Computed values

When SrCa2F6 (P-31m, no. 162) (+0.8% biaxial strain in the (0001) plane) is calculated with PET-OMat-S (machine-learned potential), the strain energy is 0.504 meV atom⁻¹ and the average in-plane stress (tensile positive) is 0.580 GPa.